La2PS in R-3m by r²SCAN+rVV10 -> intensity reflection coefficient at 450 nm 28 %, intensity reflection coefficient at 550 nm 22 %, intensity reflection coefficient at 633 nm 12 %, intensity reflection coefficient at 650 nm 10 %
tetragonal ZrRhPtIn in #119 by r2SCAN meta-GGA -> intensity reflection coefficient at 450 nm 50 %, intensity reflection coefficient at 550 nm 56 %, intensity reflection coefficient at 633 nm 53 %, intensity reflection coefficient at 650 nm 53 %
cubic Laves phase GdNi2 by r2SCAN meta-GGA -> intensity reflection coefficient at 450 nm 56 %, intensity reflection coefficient at 550 nm 57 %, intensity reflection coefficient at 633 nm 61 %, intensity reflection coefficient at 650 nm 61 %
tetragonal Ca2Pd4Ga3Sn in #115 by r2SCAN meta-GGA -> intensity reflection coefficient at 450 nm 57 %, intensity reflection coefficient at 550 nm 71 %, intensity reflection coefficient at 633 nm 75 %, intensity reflection coefficient at 650 nm 75 %
hexagonal Mg3Pt2AuGa3 in #189 by r2SCAN meta-GGA -> intensity reflection coefficient at 450 nm 67 %, intensity reflection coefficient at 550 nm 77 %, intensity reflection coefficient at 633 nm 75 %, intensity reflection coefficient at 650 nm 75 %
ZrBeCd in Cmcm by r2SCAN meta-GGA -> intensity reflection coefficient at 450 nm 65 %, intensity reflection coefficient at 550 nm 65 %, intensity reflection coefficient at 633 nm 61 %, intensity reflection coefficient at 650 nm 60 %
tetragonal Ag2CuAlTe4 in #82 by r²SCAN+rVV10 -> intensity reflection coefficient at 450 nm 17 %, intensity reflection coefficient at 550 nm 6 %, intensity reflection coefficient at 633 nm 7 %, intensity reflection coefficient at 650 nm 13 %
monoclinic Cs2InBi2 in #12 by r²SCAN+rVV10 -> intensity reflection coefficient at 450 nm 37 %, intensity reflection coefficient at 550 nm 35 %, intensity reflection coefficient at 633 nm 35 %, intensity reflection coefficient at 650 nm 36 %
orthorhombic Sr3Au2Zn9 in #71 by r2SCAN meta-GGA -> intensity reflection coefficient at 450 nm 64 %, intensity reflection coefficient at 550 nm 61 %, intensity reflection coefficient at 633 nm 68 %, intensity reflection coefficient at 650 nm 69 %
orthorhombic Sr3Cu6Ga5 in #71 by r2SCAN meta-GGA -> intensity reflection coefficient at 450 nm 50 %, intensity reflection coefficient at 550 nm 61 %, intensity reflection coefficient at 633 nm 62 %, intensity reflection coefficient at 650 nm 63 %
orthorhombic BaIr2Ga2 in #70 by r2SCAN meta-GGA -> intensity reflection coefficient at 450 nm 48 %, intensity reflection coefficient at 550 nm 48 %, intensity reflection coefficient at 633 nm 47 %, intensity reflection coefficient at 650 nm 47 %
tetragonal Ba2NiPdN in #123 by r2SCAN meta-GGA -> intensity reflection coefficient at 450 nm 47 %, intensity reflection coefficient at 550 nm 45 %, intensity reflection coefficient at 633 nm 46 %, intensity reflection coefficient at 650 nm 46 %
B2 LuZn in #221 by r2SCAN meta-GGA -> intensity reflection coefficient at 450 nm 49 %, intensity reflection coefficient at 550 nm 51 %, intensity reflection coefficient at 633 nm 52 %, intensity reflection coefficient at 650 nm 52 %
Ag8Si in I4/mmm by r2SCAN meta-GGA -> intensity reflection coefficient at 450 nm 68 %, intensity reflection coefficient at 550 nm 79 %, intensity reflection coefficient at 633 nm 82 %, intensity reflection coefficient at 650 nm 83 %
AgAl7 in R-3m by r2SCAN meta-GGA -> intensity reflection coefficient at 450 nm 87 %, intensity reflection coefficient at 550 nm 87 %, intensity reflection coefficient at 633 nm 87 %, intensity reflection coefficient at 650 nm 87 %
orthorhombic Ta4Ni9Cu3 in #25 by r2SCAN meta-GGA -> intensity reflection coefficient at 450 nm 56 %, intensity reflection coefficient at 550 nm 54 %, intensity reflection coefficient at 633 nm 54 %, intensity reflection coefficient at 650 nm 54 %
monoclinic Y5ZrSb6 in #12 by r²SCAN+rVV10 -> intensity reflection coefficient at 450 nm 40 %, intensity reflection coefficient at 550 nm 41 %, intensity reflection coefficient at 633 nm 42 %, intensity reflection coefficient at 650 nm 42 %
tetragonal Ca2PdPt3Zn4 in #115 by r2SCAN meta-GGA -> intensity reflection coefficient at 450 nm 56 %, intensity reflection coefficient at 550 nm 65 %, intensity reflection coefficient at 633 nm 66 %, intensity reflection coefficient at 650 nm 66 %
La2Ag2Ga3 in C2/m by r2SCAN meta-GGA -> intensity reflection coefficient at 450 nm 54 %, intensity reflection coefficient at 550 nm 58 %, intensity reflection coefficient at 633 nm 57 %, intensity reflection coefficient at 650 nm 56 %
cubic CuAgZnGa in #216 by r2SCAN meta-GGA -> intensity reflection coefficient at 450 nm 69 %, intensity reflection coefficient at 550 nm 69 %, intensity reflection coefficient at 633 nm 69 %, intensity reflection coefficient at 650 nm 69 %
hexagonal CuTi4N3 in #194 by r2SCAN meta-GGA -> intensity reflection coefficient at 450 nm 54 %, intensity reflection coefficient at 550 nm 61 %, intensity reflection coefficient at 633 nm 63 %, intensity reflection coefficient at 650 nm 60 %
orthorhombic Ba2Cu2Ga in #71 by r2SCAN meta-GGA -> intensity reflection coefficient at 450 nm 46 %, intensity reflection coefficient at 550 nm 56 %, intensity reflection coefficient at 633 nm 55 %, intensity reflection coefficient at 650 nm 55 %
monoclinic Pd2ZnSi2 in #12 by r2SCAN meta-GGA -> intensity reflection coefficient at 450 nm 50 %, intensity reflection coefficient at 550 nm 54 %, intensity reflection coefficient at 633 nm 56 %, intensity reflection coefficient at 650 nm 55 %
rhombohedral In3Se4 in #166 by r²SCAN+rVV10 -> intensity reflection coefficient at 450 nm 34 %, intensity reflection coefficient at 550 nm 29 %, intensity reflection coefficient at 633 nm 25 %, intensity reflection coefficient at 650 nm 26 %